Computed values

crystal, space group, method, remark, calculated bandgap [eV]
PdPtNi8, P4/m, HSE06, doubtful: it relaxed to a cell whose proportions differ from the given one's by over 8%, 0.0